{"compound": "UOs2Si2", "space_group": "I4/mmm", "method": "DFT-r2SCAN", "calculated bandgap energy [eV]": 0.0}